With SevenNet-l3i5 (machine-learned potential), we obtain for YZrTaO6 (P42nm) a shear modulus (Hill average) of 78.17 GPa, a Young's modulus (Hill average) of 205.8 GPa, an elastic constant C11 of 230.5 GPa, an elastic constant C12 of 165.8 GPa, an elastic constant C13 of 130.7 GPa and an elastic constant C33 of 392.4 GPa.
Calculations on Ta2VN3 (Ima2) with DFT (r2SCAN) yield a mean distance to the nearest neighbour of 2.041 Å, a lattice constant a of 5.641 Å, a lattice constant b of 8.855 Å, a lattice constant c of 5.124 Å and a mean distance from the V site to its 6 nearest neighbours of 2.091 Å.